Simulation summary

InGaZnO4 in a low-density amorphous state at 4.75 g/cm³, In atom (neighbours O at 2.07, 2.10, 2.11, 2.23, 2.41 and 2.54 Å; nearest metal In at 3.13 Å; 5.54 Å from the defect) at an O vacancy holding one H (charge 0; as H on metal; the missing O was bonded to 3 In; nearest metals In at 2.3 Å, In at 2.3 Å, In at 3.0 Å, Zn at 3.2 Å and Ga at 3.2 Å) / LAK on r2SCAN geometries (remark: not checked against measurements; a learned potential made the glass; the isotropic part lacks core polarization; this form is never the stable one in HSE06) / isotropic ¹¹⁵In hyperfine coupling 56.3 MHz / principal ¹¹⁵In hyperfine value (smallest in size) 54.8 MHz / principal ¹¹⁵In hyperfine value (middle in size) 56.5 MHz / principal ¹¹⁵In hyperfine value (largest in size) 57.5 MHz
In-Ga-O in the amorphous phase (In:Ga at. ratio 2:1), In atom (neighbours O at 2.07, 2.11 and 2.14 Å; nearest metal Ga at 3.01 Å; 2.21 Å from the defect) with the most spin in its sphere at an O vacancy holding one H (charge 0; as H on metal; the missing O was bonded to 2 In and 2 Ga; nearest metals Ga at 1.9 Å, Ga at 2.1 Å, In at 2.2 Å, In at 2.6 Å and Ga at 3.4 Å) / HSE06 on r2SCAN geometries (remark: not checked against measurements; a learned potential made the glass; the structure isn't a minimum in HSE06; it may ionize in a larger cell; this method's Ga and In couplings were 30 to 70% too small in two measured radicals; the isotropic part lacks core polarization; this form is never the stable one in HSE06) / isotropic ¹¹⁵In hyperfine coupling 4991 MHz / principal ¹¹⁵In hyperfine value (smallest in size) 4907 MHz / principal ¹¹⁵In hyperfine value (middle in size) 4911 MHz / principal ¹¹⁵In hyperfine value (largest in size) 5157 MHz
amorphous In-Ga-Zn-O (In:Ga:Zn = 2:1:2), In atom (neighbours O at 2.07, 2.10 and 2.14 Å; nearest metal Zn at 3.24 Å; 1.65 Å from the defect) with the most spin in its sphere at an O vacancy with one H 3.3 Å away (charge 0; as H on metal; the missing O was bonded to 1 In, 1 Ga and 1 Zn; the metals nearest to the vacant site are In at 1.7 Å, Zn at 2.1 Å, In at 2.2 Å, Ga at 3.4 Å and In at 3.5 Å) / HSE06 on r2SCAN geometries (remark: not checked against measurements; a learned potential made the glass; this method's Ga and In couplings were 30 to 70% too small in two measured radicals; the isotropic part lacks core polarization; this form is never the stable one in HSE06) / isotropic ¹¹⁵In hyperfine coupling 4280 MHz / principal ¹¹⁵In hyperfine value (smallest in size) 4176 MHz / principal ¹¹⁵In hyperfine value (middle in size) 4182 MHz / principal ¹¹⁵In hyperfine value (largest in size) 4483 MHz
amorphous In-Zn oxide (In:Zn = 5:1), In atom (neighbours O at 2.10, 2.12, 2.16, 2.18 and 2.22 Å; nearest metal In at 3.07 Å; 2.37 Å from the defect) at an O vacancy with one H 3.6 Å away (charge 0; as H on metal; the missing O was bonded to 4 In; the metals nearest to the vacant site are In at 2.0 Å, In at 2.2 Å, In at 2.4 Å, In at 2.5 Å and In at 3.5 Å) / r²SCAN (remark: not checked against measurements; a learned potential made the glass; it may ionize in a larger cell; this method's Ga and In couplings were 30 to 70% too small in two measured radicals; the isotropic part lacks core polarization; this form is never the stable one in HSE06) / isotropic ¹¹⁵In hyperfine coupling 143 MHz / principal ¹¹⁵In hyperfine value (smallest in size) 140 MHz / principal ¹¹⁵In hyperfine value (middle in size) 140 MHz / principal ¹¹⁵In hyperfine value (largest in size) 147 MHz
amorphous In-Ga-Zn oxide (In:Ga:Zn = 1:3:2), In atom (neighbours O at 2.05, 2.11, 2.13 and 2.22 Å; nearest metal Ga at 3.11 Å; 2.06 Å from the defect) at an O vacancy with one H 2.4 Å away (charge 0; as H on metal; the missing O was bonded to 2 In, 1 Ga and 1 Zn; the metals nearest to the vacant site are In at 2.0 Å, In at 2.1 Å, Ga at 2.2 Å, Zn at 2.5 Å and Zn at 3.6 Å) / LAK on r2SCAN geometries (remark: not checked against measurements; a learned potential made the glass; the isotropic part lacks core polarization; this form is never the stable one in HSE06) / isotropic ¹¹⁵In hyperfine coupling 638 MHz / principal ¹¹⁵In hyperfine value (smallest in size) 610 MHz / principal ¹¹⁵In hyperfine value (middle in size) 612 MHz / principal ¹¹⁵In hyperfine value (largest in size) 691 MHz
amorphous In-Ga-Zn oxide (In:Ga:Zn = 3:1:1), In atom (neighbours O at 2.13, 2.16, 2.19, 2.20, 2.22 and 2.53 Å; nearest metal Zn at 3.24 Å; 5.16 Å from the defect) at an O vacancy holding one H (charge 0; as H on metal; the missing O was bonded to 2 In and 1 Zn; nearest metals In at 1.9 Å, Zn at 2.0 Å, In at 2.5 Å, Ga at 3.3 Å and In at 3.5 Å) / r²SCAN (remark: not checked against measurements; a learned potential made the glass; it may ionize in a larger cell; this method's Ga and In couplings were 30 to 70% too small in two measured radicals; the isotropic part lacks core polarization; this form is never the stable one in HSE06) / isotropic ¹¹⁵In hyperfine coupling 145 MHz / principal ¹¹⁵In hyperfine value (smallest in size) 143 MHz / principal ¹¹⁵In hyperfine value (middle in size) 143 MHz / principal ¹¹⁵In hyperfine value (largest in size) 150 MHz
amorphous In-Ga-Zn-O (In:Ga:Zn = 5:1:3), metal with the most spin at an O vacancy holding one H (charge 0; with one electron trapped on metals) / r²SCAN (remark: not checked against measurements; a learned potential made the glass; this method's Ga and In couplings were 30 to 70% too small in two measured radicals; the isotropic part lacks core polarization; such forms are almost never the stable ones; some sites may ionize in a larger cell; some sites aren't minima in HSE06; some sites ionize in HSE06) / isotropic ¹¹⁵In hyperfine coupling (mean over 4 sites where that is In) 3193 MHz / isotropic ¹¹⁵In hyperfine coupling (lowest of 4 sites where that is In) 1529 MHz / isotropic ¹¹⁵In hyperfine coupling (highest of 4 sites where that is In) 5178 MHz / scatter (1σ) of the isotropic ¹¹⁵In hyperfine coupling (over 4 sites where that is In) 1511 MHz
amorphous In-Ga oxide (In:Ga = 1:1), In atom (neighbours O at 2.15, 2.15, 2.16, 2.19, 2.25 and 2.27 Å; nearest metal Ga at 3.24 Å; 3.62 Å from the defect) at an O vacancy with one H 3.4 Å away (charge 0; as H on metal; the missing O was bonded to 3 In and 1 Ga; the metals nearest to the vacant site are In at 1.6 Å, Ga at 2.2 Å, In at 2.3 Å, In at 3.3 Å and Ga at 3.6 Å) / r²SCAN (remark: not checked against measurements; a learned potential made the glass; this method's Ga and In couplings were 30 to 70% too small in two measured radicals; the isotropic part lacks core polarization; this form is never the stable one in HSE06) / isotropic ¹¹⁵In hyperfine coupling 36.0 MHz / principal ¹¹⁵In hyperfine value (smallest in size) 33.9 MHz / principal ¹¹⁵In hyperfine value (middle in size) 34.0 MHz / principal ¹¹⁵In hyperfine value (largest in size) 40.1 MHz